DFT results

- rhombohedral LaGaO3 (R-3c), Eu substituting for La, 1 in 8: PBEsol a-axis lattice constant 5.517 Å, cell parameter along the c axis 13.24 Å, average distance from the dopant site to its 3 nearest neighbors 2.345 Å, relative variation of the volume per atom -0.441 %
- Zr₂NiIr₃ (R-3m): mBEEF volume per atom 15.5 Å³/atom
- La₂Co₂Ge₂N (C2/m), (010)-oriented surface, slab thickness = 5.9 Å: LDA D(E) averaged from about 0.2 eV below to about 0.2 eV above EF 0.933 states/eV per atom
- Ca5PdAg4 (P4/mmm): PBEsol volume per atom 23.4 Å³/atom
- Cu₆BiO₈ (Fm-3m), neutral native Bi interstitial, relative to the pure elements, supercell of 30 atoms: r²SCAN ΔEf 1.25 eV
- La₆In₂C (Fm-3m), neutral native In interstitial, 36-atom host supercell: PBEsol D(E) averaged from about 0.4 eV below to about 0.4 eV above EF 0.983 states/eV per atom
- VSn₂, (0001)-oriented slab, thickness ≈ 7 Å, Ge substituted for the outermost Sn: HSE12s (remark: doubtful: the run may have ended in a false, metastable or unconverged electronic or spin state) work function 4.29 eV
- cadmium monosulfide (CdS) (R3m), (11-20)-oriented surface, slab thickness = 6.2 Å: r²SCAN+D3(BJ) electron affinity χ 3.89 eV [experiment: CdS (P63mc): electron affinity = 4.5 eV (approximate value)]
- CsLaPbF₆ (P3), neutral native F interstitial, 27-atom host supercell: optB88-vdW net spin magnetic moment per cell 1 μ_B, maximum site-projected spin moment 0.301 μ_B
- orthorhombic perovskite scandium orthoaluminate, Mn on the Al site, substitution level 1/8: r²SCAN+rVV10 net spin magnetic moment per cell 4 μ_B, maximum site-projected spin moment 3.363 μ_B
- Ba2SrAu (P4/mmm), Cs substituting for Ba, 1 in 16: PBEsol substitution energy 0.82 eV
- Sn₂OF₅ (C2/m), Br on the O site, substitution level 1/4: SOGGA (remark: doubtful: it includes the strain energy of another functional's geometry) substitution energy 3.83 eV
- V₆RhPd (Pm-3), neutral Rh vacancy, 32-atom host supercell: HSE06 D(E) averaged from about 0.4 eV below to about 0.4 eV above EF 0.753 states/eV per atom
- TaW₃S₃Se₅ (Pm), neutral S vacancy (site 1 of 3), relative to the pure elements, supercell of 24 atoms: r²SCAN-L (remark: doubtful: it includes the strain energy of another functional's geometry) ΔEf 3.00 eV
- CaCuP₂ (Cmcm): r²SCAN D(E) averaged from about 0.2 eV below to about 0.2 eV above EF 0.245 states/eV per atom
- VNbO4 (Cmm2), (100) surface, 6.6 Å film: PET-OMat-S (machine-learned potential) surface energy γ 0.95 J/m²